DFT results

Formula & Symmetry & Case & Method & Result & measured \\
\hline
Li2BeSiO4 & Pc & temperature: 300 & HSE06 hybrid DFT & BTE-predicted c-direction phonon thermal conductivity κ_ph at 300 K in HSE06 25.92 W/m·K & - \\
ZnCo2S4 & Fd-3m & temperature: 300 & HSE06 hybrid DFT & BTE-predicted c-direction phonon thermal conductivity κ_ph at 300 K in HSE06 30.64 W/m·K & - \\
O6Pt2Sn & C2/m & temperature: 300 & HSE06 hybrid DFT & BTE-predicted c-direction phonon thermal conductivity κ_ph at 300 K in HSE06 26.67 W/m·K & - \\
sodium cuprate(III) & Pnma & temperature: 300 & HSE06 hybrid DFT & BTE-predicted c-direction phonon thermal conductivity κ_ph at 300 K in HSE06 2.64 W/m·K & - \\
Mg12S21Se2 & P3 & temperature: 300 & HSE06 hybrid DFT & BTE-predicted c-direction phonon thermal conductivity κ_ph at 300 K in HSE06 1.53 W/m·K & - \\
AlCoMgO4 & P4_122 & temperature: 300 & HSE06 hybrid DFT & BTE-predicted c-direction phonon thermal conductivity κ_ph at 300 K in HSE06 46.61 W/m·K & - \\
Si2TeS3 & C2 & temperature: 300 & HSE06 hybrid DFT & BTE-predicted c-direction phonon thermal conductivity κ_ph at 300 K in HSE06 9.75 W/m·K & - \\
Be2Te3Zn & Imm2 & temperature: 300 & HSE06 hybrid DFT & BTE-predicted c-direction phonon thermal conductivity κ_ph at 300 K in HSE06 20.45 W/m·K & - \\
rhenium sulfide selenide & P-1 & temperature: 300 & HSE06+D3 & BTE-predicted c-direction phonon thermal conductivity κ_ph at 300 K in HSE06 7.15 W/m·K & - \\
3C-aluminum nitride & - & temperature: 300, grain: 20 & HSE06 hybrid DFT & BTE-predicted c-direction phonon thermal conductivity κ_ph at 300 K in HSE06 313.63 W/m·K & AlN (phase not stated): thermal conductivity = 185 W/(m K) (ceramic, sintered with 5% YF3, yttrium aluminate second phase) \\
ThAsH & P-6m2 & temperature: 300 & HSE06 hybrid DFT & BTE-predicted c-direction phonon thermal conductivity κ_ph at 300 K in HSE06 24.15 W/m·K & - \\
Al4Fe3Ru3Si6 & P-4n2 & temperature: 300 & HSE06 hybrid DFT & BTE-predicted c-direction phonon thermal conductivity κ_ph at 300 K in HSE06 7.64 W/m·K & - \\
As4CuGaSi2 & I-4 & temperature: 300 & HSE06 hybrid DFT & BTE-predicted c-direction phonon thermal conductivity κ_ph at 300 K in HSE06 24.09 W/m·K & - \\
LiO8ScSn3 & P6_3mc & temperature: 300 & HSE06 hybrid DFT & BTE-predicted c-direction phonon thermal conductivity κ_ph at 300 K in HSE06 9.29 W/m·K; HSE06 isotope effect P = κ_pure/κ_nat − 1 on the lattice thermal conductivity at 300 K 2.7 % & - \\
TlSr2LaHf2Zr2O12 & P1 & temperature: 300 & HSE06 hybrid DFT & BTE-predicted c-direction phonon thermal conductivity κ_ph at 300 K in HSE06 2.22 W/m·K & - \\
BeGeLa2O6 & C2 & temperature: 300 & HSE06 hybrid DFT & BTE-predicted c-direction phonon thermal conductivity κ_ph at 300 K in HSE06 15.88 W/m·K & - \\